Q: What does TPSS give for TiRhAs [P-62m]?
A: The calculated Eg is 0.00 eV.

Q: What does DFT-PBEsol give for Ba3NAs [P63/mmc]?
A: The formation energy from the elements is -0.88 eV per atom.

Task: estimate the r²SCAN+rVV10 result for MnCu5 [Cmmm].
Answer: density of states within about 0.2 eV of the Fermi energy 0.351 states/eV per atom, spin polarization near the Fermi level -15.24 % and largest on-site spin moment 3.980 Bohr magnetons

Q: What does r²SCAN+rVV10 give for Sc2GeSb2Te7 [P-3m1] (-1% (0001) biaxial strain)?
A: The lattice strain Δd/d0 of the (0001) planes is 0.754 %.

Task: estimate the r²SCAN+D3(BJ) result for TiSnS4 [P3m1] (-1% (0001) biaxial strain) (remark: without LO-TO splitting).
Answer: highest optical phonon frequency at Γ 388 cm⁻¹

Q: What does DFT-PBEsol give for Y3CuAl3Sn2 [P-62m]?
A: The incompressibility is 80 GPa.

Task: estimate the DFT-r2SCAN result for Zr3Ti3C4 [C2].
Answer: formation energy from the elements -0.73 eV per atom

Q: What does PET-OMAD-S (machine-learned potential) give for VAu [Cmmm] (remark: without LO-TO splitting)?
A: The highest optical phonon frequency at Γ is 289 cm⁻¹.

Task: estimate the DFT-r2SCAN result for CdAl4As4S [R3m].
Answer: me* 0.34 m₀

Task: estimate the DFT-r2SCAN result for TiAg2Al3 [Pm] (on the lattice of TiCu2Al3).
Answer: density of states within about 0.2 eV of the Fermi energy 0.322 states/eV per atom, ħω_p (directional average) 4.674 eV and direction-averaged resistivity scaling figure of merit (ρ0λ) 15.36 10⁻¹⁶ Ω m²

Task: estimate the PET-MAD-S 1.6+D3(BJ) (machine-learned potential) result for AlB2N3 [Imm2] (+2% (010) biaxial strain).
Answer: volume per atom 7.4 A^3/atom

Q: What does r²SCAN+SOC give for Rh3Zn2Sb [P-3m1] (+3% [11-20] uniaxial strain)?
A: The density of states within about 0.2 eV of the Fermi energy is 0.515 states/eV per atom and the uniaxial stress (tension positive) is 5.196 GPa.

Task: estimate the evGW@r²SCAN result for LiCuAl2S4 [I-4].
Answer: calculated Eg 3.96 eV

Q: What does DFT (LDA) give for CsInBr2 [C2/c] (remark: doubtful: it relaxed to a cell whose proportions differ from the given one's by over 8%)?
A: The calculated Eg is 1.79 eV.

Q: What does MACE-MPA-0 (machine-learned potential) give for TeSeO4 [Ima2]?
A: The formation energy from the elements is -1.07 eV per atom.

Q: What does DFT-HSE06 give for HfAu2In [P4/mmm]?
A: The formation energy from the elements is -0.35 eV per atom.

Task: estimate the WC result for Sr4MgO5 [I4/mmm] (remark: doubtful: it includes the strain energy of another functional's geometry).
Answer: formation energy from the elements -2.69 eV per atom

Q: What does PET-OMAD-S (machine-learned potential) give for Y2ZnAl3 [P63/mmc] (remark: without LO-TO splitting)?
A: The highest optical phonon frequency at Γ is 363 cm⁻¹.

Task: estimate the AM05 result for Pb5S2Se3 [I4/mmm] (+3% biaxial strain in the (001) plane, other dimensions held).
Answer: calculated smallest valence-to-conduction band gap at the same k-point 0.422 eV

Task: estimate the DFT-PBEsol result for Cd4Zn3S5Te2 [R3m] (-0.5% (0001) biaxial strain) (remark: without LO-TO splitting).
Answer: highest optical phonon frequency at Γ 320 cm⁻¹

Q: What does DFT-r2SCAN give for BaCF [C2/m] (+1.2% (001) biaxial strain)?
A: The ε(0) is 8.6.

Task: estimate the WC result for Mg3HgS4 [Cmmm] (shear strain of +5.4% between the [100] and [010] directions) (remark: doubtful: the gap is so narrow that the bands may be crossed or inverted).
Answer: calculated smallest valence-to-conduction band gap at the same k-point 0.151 eV

Task: estimate the DFT (LDA) result for SrBi2O6 [P-31m] (at 12 GPa).
Answer: calculated smallest valence-to-conduction band gap at the same k-point 1.704 eV

Q: What does DFT-r2SCAN give for InGaAs2 [Cm] ((001) plane strained biaxially by +1.5%, remaining dimensions unchanged)?
A: The strain energy is 5.077 meV atom⁻¹ and the mean in-plane normal stress in the tension-positive convention is 2.050 GPa.

Q: What does DD-r²SCANH give for BaAu2SiTe3Se [P1]?
A: The calculated smallest valence-to-conduction band gap at the same k-point is 1.682 eV.

Q: What does rSCAN give for SrAsH [P21/m]?
A: The me* is 0.41 m₀.

Task: estimate the DFT-PBEsol result for CdBiP [C2].
Answer: volume per atom 26.8 A^3/atom

Q: What does MN12-L give for CaAg2La [Fm-3m] (on the lattice of CaMg2La)?
A: The calculated Eg is 0.00 eV.

Task: estimate the DD-RSH-CAM result for K2CaIBr3 [Cm] (+3% strain along [010], no Poisson relaxation).
Answer: calculated smallest valence-to-conduction band gap at the same k-point 6.245 eV

Task: estimate the HISS+SOC result for AgPbInS3 [Cm].
Answer: volume per atom 27.0 A^3/atom

Task: estimate the PET-OMat-S (machine-learned potential) result for Mo6Sn2O [Fm-3m].
Answer: incompressibility 161 GPa

Q: What does DFT (LDA) give for NiCo [Fddd]?
A: The magnetic moment per atom is 1.11 Bohr magnetons per atom.
As measured, Co0.5Ni0.5 (alloy, fcc, Fm-3m) has a saturation moment per atom of 1.173 μB (298 K).